DFT results

Calculations on the reaction O-H* + (O)2WF4* → (O)3WF3* + HF (later ligand exchange; following O-H* + WF6 → O-WF5* + HF and then O-H* + O-WF5* → (O)2WF4* + HF; the grafted W is bonded to two O of the surface) on amorphous SiO2 with 4.1×10¹⁴ OH/cm² (1.45 nm² cell) with HSE06-D3(BJ)//r2SCAN+rVV10 (remark: not checked against measurements; may be largely strain; one patch of a glass that a learned potential made) yield a reaction energy (to the separated products) of 1.09 eV and a reaction energy (to the adsorbed products, before desorption) of 2.05 eV. With r2SCAN, we obtain for the Al vacancy on Al-terminated L12 Al3Sc(110) (ideal cut, lowest-energy termination) (remark: not checked against measurements) a Vineyard attempt frequency (along [001]) of 14 THz and a magnitude of the saddle's imaginary frequency (along [001]) of 1.8 THz. Calculations on F occupying the oxygen site in amorphous 2:1:2 In-Ga-Zn oxide (at an O site originally bonded to Zn at 1.97 Å, In at 2.04 Å, In at 2.09 Å, Fermi level at the conduction band minimum, against ½F2 and ½O2) with DD-PBE0 (remark: a learned potential made the glass; not checked against measurements; one site in one model) yield a formation energy (charge +1) of -1.09 eV and a formation energy (charge -1) of 1.15 eV. Calculations on one CH4 molecule in organosilicate glass (SiCOH) with CH2 as a quarter of its bridges (modelled as Si32C16O48H32) (at one cell's bottleneck, in a ring of 8 Si, 3 C and 5 O atoms, centred 1.76 Å from the nearest atom of the undisturbed glass, closest contact H to H 1.90 Å) with r2SCAN on r2SCAN+rVV10 geometries (remark: not checked against measurements; the glass is a bond-switching model) yield a barrier to permeation (highest point of the easiest path through the glass, relative to the free gas) of 0.99 eV and a barrier to diffusion (highest point of the easiest path through the glass, relative to the lowest site) of 1.09 eV. Calculations on rutile TiO2 with 1 Ti replaced by Si in a supercell of 8 formula units ((110) film clamped to the lattice of IrO2, space group Cm, the ideal rutile cell's axes a ≤ b) with LDA (remark: not checked against measurements; for one orientation of the dopants) yield a lattice constant a of 4.433 Å, a lattice constant b of 4.433 Å, a lattice constant c of 3.140 Å, a volume per formula unit of 30.83 Å³ and a largest deviation of a cell angle from 90° of 1.1 degrees. With r2SCAN+rVV10, we obtain for a freestanding GaN thin film with (10-10) orientation and 6 cation layers derived from the wurtzite structure (P63mc) (2×1 cell, with 1 NH3 taken up on each face per 33 Å² cell) (remark: not checked against measurements; sensitive to the arrangement of H; the k-mesh can miss a band edge) an ionisation energy (mean of both faces) of 5.39 eV, an electron affinity (mean of both faces) of 3.08 eV and a theoretical band gap (counting any surface states) of 2.31 eV. Calculations on a self-supporting film (orientation (110), thickness 3.04 nm) of nickel monoaluminide (NiAl) (space group Pm-3m, cubic) (15 atomic layers, with 8.6 H atoms/nm² adsorbed in an ordered layer on the top face, 300 K, current along [001], by projection on atomic spheres) with r2SCAN yield a share of the ballistic conductance (on the adsorbed H) of 0.1 %, a share of the ballistic conductance (layer 1 from the top, Al/Ni) of 4.3 %, a share of the ballistic conductance (layer 2 from the top, Al/Ni) of 6.0 %, a share of the ballistic conductance (layer 3 from the top, Al/Ni) of 6.7 %, a share of the ballistic conductance (layer 4 from the top, Al/Ni) of 6.4 % and a share of the ballistic conductance (layer 5 from the top, Al/Ni) of 6.9 %. Calculations on the reaction O-[C6H11]* + HfCl4 → O-HfCl3* + [C6H11]Cl at a full inhibitor layer of 3-hexyne (bound by hexyne + H* → C6H11*; 2.5 per nm²) on amorphous HfO2 with 6.7 OH per 100 Å² of surface (1.19 nm² cell) with r2SCAN+rVV10 (remark: not checked against measurements; from a constrained structure, not a true saddle; one patch of a glass that a learned potential made) yield a transition-state energy (relative to the separated reactants) of 0.50 eV and an activation barrier (from the adsorbed state) of 2.06 eV. Calculations on HCHO* -> HCO* + H* on PtSi(011) with Si termination, in the b < a < c setting with harmonic transition-state theory on rev-vdW-DF2 (remark: this method missed its lab check on barriers) yield a log10 of the forward rate constant in s⁻¹ (200 °C) of -0.7, a log10 of the forward rate constant in s⁻¹ (300 °C) of 1.7, a log10 of the forward rate constant in s⁻¹ (400 °C) of 3.4, a log10 of the backward rate constant in s⁻¹ (300 °C, per site at unit coverages) of 5.3 and a log10 of the reaction probability per collision from the gas (300 °C) of 0.0. With r2SCAN on r2SCAN+rVV10 geometries, we obtain for a surface Ru atom (bonded to H and 9 Ru, and to Al of the adsorbate; 1.2 Å below the adsorbate-free surface's top heavy atom; one of 2 alike) beside reacted AlH3(NMe3) (split into C3H11AlN (on O and Ru) and H (on Ru)) on Ru(0001) surface with a 1/4 ML p(2×2) oxygen adlayer in hcp hollow sites (coverage 0.99 per nm²) (remark: other products may be lower) a Bader charge of Ru (ground state) of -0.16 e, a Bader charge of Ru (with the core hole, counting its charge) of -0.43 e and a range of the initial-state Ru 3d5/2 shifts over the like atoms (highest less lowest) of 0.14 eV. With ωB97M-V//ωB97X-D3(BJ), we obtain for the gas-phase dissociation Rh(iPr-amd)⁻ → Rh⁻ + iPr-amd (iPr-amd: N,N'-diisopropylacetamidinato) (remark: not checked against measurements; a ground state's spin is unsure; an atom's spin-orbit lowering may be too small) a dissociation energy at 0 K of 2.44 eV. With ωB97M-V with measured sublimation enthalpies and rev-vdW-DF2's formation energy of the solid, we obtain for the reaction RuF5(g) + 7 [Al(CH3)2Cl]2(g) → RuAl2(s) + 5 Al(CH3)2F(g) + 7 Al(CH3)Cl2(g) + 11 CH3(g) (remark: this method missed its lab check) a reaction enthalpy at 298 K of 14.89 eV. Calculations on N in fcc Cu at the Σ = 11 symmetric tilt boundary, GB plane (332), rotation axis [1-10] (one solute atom per 1.20 nm²) with r2SCAN (remark: not checked against measurements) yield a free-surface segregation energy from an interstitial site in bulk Cu (negative if bound) (solute at its most stable site on either fracture surface) of -1.05 eV. Calculations on interstitial Mo (Mo_i) in wurtzite aluminum nitride with r2SCAN with HSE06 band edges (remark: a lower state may be missing; less sure for a partly filled d or f shell; the host's gap may be too narrow) yield a transition level above valence band (+1/0) of 3.72 eV and a transition level below conduction band (+1/0) of 1.88 eV. Calculations on Pca2₁ ZrO2 with 3.12% Sc on cation sites and 1.56% Cl on anion sites (stress-free, one quasi-random Zr31ScO63Cl cell) with r2SCAN+rVV10 yield a density of 5.954 g/cm³ and an effective polar phonon frequency of 302 cm-1. Calculations on the abstraction SiBr4(g) + CH3(g) → SiBr3(g) + CH3Br(g) with ωB97X-D3(BJ) yield an activation entropy at 298 K and 1 bar (from separated reactants, doublet path) of -119.0 J/(mol K) and a zero-point contribution to the activation enthalpy (from separated reactants, doublet path) of 12.8 kJ/mol. Calculations on the aqueous [SnF3(OH)]²⁻ ion (seesaw, singlet) with B3LYP-D4/C-PCM with 12 explicit outer waters yield a mean bond length from Sn to F of 2.267 Å, a mean bond length from Sn to hydroxide of 2.122 Å, a number of hydrogen bonds donated to the outer waters of 1 and a number of hydrogen bonds accepted from the outer waters of 8. Calculations on CaCu4P2 (space group P42/mnm) (r2SCAN structure) with PBEsol + Boltzmann transport with a constant mean free path (remark: the same calculation in r2SCAN missed its lab check; so anisotropic that a polycrystal's value can lie far from the mean) yield an ordinary weak-field Hall coefficient at 295 K (negative if electron-like) (field along a) of -0.635 ×10⁻¹⁰ m³/C, an ordinary weak-field Hall coefficient at 295 K (negative if electron-like) (field along c) of -16.5 ×10⁻¹⁰ m³/C and an ordinary weak-field Hall coefficient at 295 K (negative if electron-like) (averaged over directions) of -5.93 ×10⁻¹⁰ m³/C. With rev-vdW-DF2, we obtain for the reaction Ta((CH3)3CN)(N(CH3)2)2(NH3)* → Ta((CH3)3CN)(N(CH3)2)(NH3)* + N(CH3)2* on N-terminated ε-TaN(10-11) (remark: the barrier may be too low, as DFT didn't follow the whole path) a Ta-N distance in the transition state (breaking bond) of 3.22 Å, a magnitude of the transition state's imaginary frequency (rigid slab) of 66 cm-1, a net Bader charge on the adsorbate in the transition state of -0.15 e and a zero-point correction to the forward barrier of -0.11 eV. With PBEsol, we obtain for gallium(III) oxide (Ga2O3) (space group C2/m, monoclinic) (β-gallia-type structure, axes b < c < a, β = 104°, in tension along [100], other stresses relaxed) (remark: the same calculation in r2SCAN missed its lab check) an ideal tensile strength (first peak of the true stress) of 11.4 GPa. Calculations on an O atom (bonded to 3 Ga; 3.05 Å from the defect) (the higher in coupling of 2 such) at an O vacancy (charge 0; the missing O was bonded to 3 Ga; nearest metals Ga at 1.5 Å, Ga at 1.6 Å, Ga at 2.3 Å, In at 3.1 Å and Ga at 3.4 Å) in amorphous ternary oxide containing indium and gallium in a mole ratio of 1 to 5 with HSE06 on r2SCAN geometries (remark: such values missed their lab check; a learned potential made the glass) yield a quadrupole coupling C_Q of ¹⁷O of 7.55 MHz. With r2SCAN+rVV10, we obtain for the removal of one surface atom as H2O(g) on hydroxylated α-Al2O3(0001) at 15.3 bridging OH per 100 Å² after adsorbing 4.4 HCl per 100 Å² (1.37 nm² cell) (remark: not checked against measurements; an upper bound) a removal energy (at the easiest site found, with any ligands taken from the surface) of 1.32 eV. With LC-ωPBE-D3(BJ)/SMD//B3LYP-D4, we obtain for the aqueous cleavage of the Si-Si bond of Si(OH)3-SiH2BH3⁻ (a cluster model of boron-doped silicon) by HF (3 further explicit waters, etchant at 1 mol/L, associative path) (remark: this method missed its lab check) a Gibbs energy barrier at 25 °C (largest rise from the reactants or any minimum reached first) of 189.6 kJ/mol and a log10 of the Eyring rate per bond in s⁻¹ (25 °C, 1 mol/L of etchant) of -20.4. With rev-vdW-DF2, we obtain for the decomposition of adsorbed (CH3)3CNH2 to adsorbed (CH3)3CNH and adsorbed H on the silicon-terminated (10-11) face of hexagonal MoSi2 (remark: not checked against measurements) a reaction energy (each species adsorbed separately) of -0.55 eV. Calculations on the reaction Ru(EtCp)(dmpd) → C14H19Ru* + H* (by C-H scission; Ru(EtCp)(dmpd) = (2,4-dimethylpentadienyl)(ethylcyclopentadienyl)ruthenium) on bare Mo(110) (1.12 nm² cell) with RPBE//r2SCAN+rVV10 (remark: r2SCAN+rVV10 missed its lab check on barriers; a lower path may exist; crowded by its periodic images; the adsorbed molecule has a nearly broken bond) yield an activation barrier (from the adsorbed state) of 0.26 eV. With r2SCAN, we obtain for an In atom (bonded to 6 O; 2.64 Å from the defect) at interstitial H (charge -1; as a hydroxyl; nearest metals In at 2.6 Å, In at 2.7 Å, In at 2.8 Å, In at 2.9 Å and In at 3.0 Å) in amorphous form of In2O3 (remark: such values missed their lab check, which had only other elements; a learned potential made the glass; metals trap two of the electrons, and in HSE06 such forms are almost never as stable as charge +1; includes a lasting rearrangement of the glass) a quadrupole coupling C_Q of ¹¹⁵In of 173 MHz and a field-gradient asymmetry η of 0.78. Calculations on the gas-phase dissociative electron attachment e⁻ + SiCl3(NH3) → SiCl2(NH3) + Cl⁻ with r2SCAN-D4//ωB97X-D3(BJ) (remark: not checked against measurements) yield a thermochemical threshold energy at 0 K of -0.99 eV. With harmonic transition-state theory on RPBE//rev-vdW-DF2, we obtain for the bond scission of adsorbed CCHNHC that gives CCHNC* and H* on nickel (111) a log10 of the forward rate constant in s⁻¹ (200 °C) of -2.6, a log10 of the forward rate constant in s⁻¹ (300 °C) of 0.2, a log10 of the forward rate constant in s⁻¹ (400 °C) of 2.2 and a log10 of the backward rate constant in s⁻¹ (300 °C, per site at unit coverages) of -0.5. Calculations on the Al adatom on the Al/Zr-terminated (001) surface of CrB-type ZrAl (ideal cut) with PBEsol + transition-state theory with r2SCAN vibrations (remark: the same calculation in r2SCAN missed its lab check on pure metals' adatoms; no saddle was resolved above the path's highest minimum; the saddle point is unconfirmed; uses lower magnetic states in which it wasn't relaxed; this ideal face wouldn't be stable in equilibrium) yield a log10 of the defect's own diffusion coefficient in cm²/s at 300 °C (across [100]) of -16.3. Calculations on BCl3 adsorbed on Cl/Si(100)-(2×1) at one Cl per dimer atom (1.18 nm² cell) with optB88-vdW//r2SCAN+rVV10 (remark: not checked against measurements) yield a molecular adsorption energy (negative if bound) of -0.34 eV. With harmonic transition-state theory on r2SCAN+rVV10//rev-vdW-DF2, we obtain for the reaction cyclo[C(CH3)(NCH3)N(CH3)SiH]* → cyclo[C(CH3)(NCH3)N(CH3)Si]* + H* on Ir(111) (remark: the same calculation in rev-vdW-DF2 missed its lab check on barriers) a log10 of the backward rate constant in s⁻¹ (300 °C, per site at unit coverages) of 2.2. Calculations on an isolated F⁰–Si⁰ atom pair (lowest electronic state found, classical scattering by the repulsive part of the potential, by centre-of-mass energy) with scalar-relativistic r2SCAN (remark: not checked against measurements) yield a momentum-transfer cross section (at 100 eV) of 2.08 Å², a momentum-transfer cross section (at 300 eV) of 1.17 Å², a momentum-transfer cross section (at 1000 eV) of 0.477 Å² and a momentum-transfer cross section (at 3000 eV) of 0.191 Å².